Hf2Co4P3 in P-62m by r2SCAN meta-GGA -> minimum cobalt–phosphorus bond distance d_min 2.10 Å, minimum hafnium–phosphorus bond distance d_min 2.53 Å
C15H15N3OS in P-1 by r²SCAN+rVV10 -> minimum carbon–sulfur bond distance d_min 1.68 Å
MgCoGe in P4/nmm by r2SCAN meta-GGA -> minimum cobalt–germanium bond distance d_min 2.37 Å, minimum magnesium–cobalt bond distance d_min 2.74 Å
SrTi2Pt2 in I4/mmm by r2SCAN meta-GGA -> minimum titanium–platinum bond distance d_min 2.57 Å, minimum strontium–platinum bond distance d_min 3.42 Å
Ca6Zn2In in Immm by r2SCAN meta-GGA -> minimum Zn–Zn interatomic distance 2.57 Å, minimum calcium–zinc bond distance d_min 3.06 Å, minimum calcium–indium bond distance d_min 3.35 Å, minimum zinc–indium bond distance d_min 3.35 Å
Fe2OF3 in C2 by r²SCAN+U -> minimum iron–oxygen bond distance d_min 1.89 Å, minimum iron–fluorine bond distance d_min 1.99 Å
YAg5Ga7 in Imm2 by r2SCAN meta-GGA -> minimum Ga–Ga interatomic distance 2.54 Å, minimum silver–gallium bond distance d_min 2.66 Å, minimum yttrium–gallium bond distance d_min 3.12 Å
NiRu3As8 in P2/m by r2SCAN meta-GGA -> minimum nickel–arsenic bond distance d_min 2.39 Å, minimum ruthenium–arsenic bond distance d_min 2.44 Å
Nb2Ru3Pt3 in Pmmm by r2SCAN meta-GGA -> minimum niobium–ruthenium bond distance d_min 2.70 Å, minimum ruthenium–platinum bond distance d_min 2.73 Å, minimum Pt–Pt interatomic distance 2.74 Å
Cu3Te2S in Cmcm by r2SCAN meta-GGA -> minimum copper–sulfur bond distance d_min 2.27 Å, minimum copper–tellurium bond distance d_min 2.52 Å
Tl2USbTe4 in P2/m by r²SCAN+rVV10 -> minimum antimony–tellurium bond distance d_min 3.11 Å, minimum uranium–tellurium bond distance d_min 3.15 Å, minimum thallium–tellurium bond distance d_min 3.40 Å
Ba12Sr6Mg in R-3 by r2SCAN meta-GGA -> minimum strontium–magnesium bond distance d_min 4.00 Å, minimum barium–magnesium bond distance d_min 4.22 Å, minimum Ba–Ba interatomic distance 4.26 Å
Y5Sb4S in I4/m by r²SCAN+rVV10 -> minimum yttrium–sulfur bond distance d_min 2.92 Å, minimum yttrium–antimony bond distance d_min 3.02 Å
La3PdPt2 in R-3c by r2SCAN meta-GGA -> minimum palladium–platinum bond distance d_min 2.85 Å, minimum lanthanum–platinum bond distance d_min 3.01 Å
Y2Al3Si in Pmm2 by r2SCAN meta-GGA -> minimum aluminum–silicon bond distance d_min 2.43 Å, minimum Al–Al interatomic distance 2.48 Å, minimum yttrium–aluminum bond distance d_min 3.11 Å, minimum yttrium–silicon bond distance d_min 3.13 Å
CaScZr2N4 in Imma by r2SCAN meta-GGA -> minimum zirconium–nitrogen bond distance d_min 2.23 Å, minimum scandium–nitrogen bond distance d_min 2.33 Å, minimum calcium–nitrogen bond distance d_min 2.39 Å